Simulation summary

formula, symmetry, method, volume per atom [Å3/atom]
hexagonal Ba3RaN, P63/mmc, r2SCAN, 54
rhombohedral HfScI6, R3, r2SCAN+rVV10, 37